Simulation summary

monoclinic ZrO2, complex of a Sc atom occupying a Zr lattice site and a Nb atom occupying a Zr lattice site, charge -1, spin 1/2, about C1 symmetry, nucleus: Zr with 7 O at 2.04 to 2.29 Å, 3.41 Å from the atom with the most spin / DFT-HSE06 (remark: hardly checked against measurements for such a metal; the isotropic part is numerically unsure by about 3 MHz; the isotropic part lacks core polarization) / principal ⁹¹Zr hyperfine value (smallest in size): -13.2 MHz / principal ⁹¹Zr hyperfine value (middle in size): -14.6 MHz / principal ⁹¹Zr hyperfine value (largest in size): -15.8 MHz
wurtzite AlN, complex of a Zr atom occupying an Al lattice site and a Zr atom occupying an Al lattice site, charge -1, spin 1/2, about Cs symmetry, nucleus: Zr with 5 N at 2.11 to 2.62 Å, part of the defect and with the most spin / DFT-HSE06 (remark: hardly checked against measurements for such a metal; much of the isotropic part may be the PAW potential's error; the isotropic part is numerically unsure by about 3 MHz; the orbital term is left out, and may be large; the isotropic part lacks core polarization) / principal ⁹¹Zr hyperfine value (smallest in size): 6.03 MHz / principal ⁹¹Zr hyperfine value (middle in size): 7.60 MHz / principal ⁹¹Zr hyperfine value (largest in size): 33.6 MHz
ordered Hf0.5Zr0.5O2 (Pc, no. 7), complex of a C atom occupying an O lattice site and a C atom occupying an O lattice site, polar orthorhombic phase, Hf and Zr in alternate (001) planes, charge -1, spin 1/2, on the O site with 2 Hf and 2 Zr at a mean 2.19 Å and the O site with 2 Hf and 2 Zr at a mean 2.19 Å, about C1 symmetry, nucleus: Zr with 6 O at 2.04 to 2.76 Å and 2 C at 2.17 to 2.21 Å, 2.21 Å from the atom with the most spin / DFT-HSE06 (remark: hardly checked against measurements for such a metal; this charge is never the stable one; the isotropic part is numerically unsure by about 3 MHz; the isotropic part lacks core polarization) / principal ⁹¹Zr hyperfine value (smallest in size): 8.61 MHz / principal ⁹¹Zr hyperfine value (middle in size): 9.60 MHz / principal ⁹¹Zr hyperfine value (largest in size): 12.2 MHz
monoclinic HfO2, complex of a Zr atom occupying a Hf lattice site and a C atom occupying an O lattice site, charge +3, spin 1/2, on the O site with 3 Hf at a mean 2.08 Å, about C1 symmetry, nucleus: Zr with 6 O at 2.01 to 2.22 Å and 1 C at 2.63 Å, part of the defect, 2.63 Å from the atom with the most spin / DFT-HSE06 (remark: the isotropic part is numerically unsure by about 3 MHz; the isotropic part lacks core polarization) / principal ⁹¹Zr hyperfine value (smallest in size): 2.14 MHz / principal ⁹¹Zr hyperfine value (middle in size): 4.11 MHz / principal ⁹¹Zr hyperfine value (largest in size): 5.00 MHz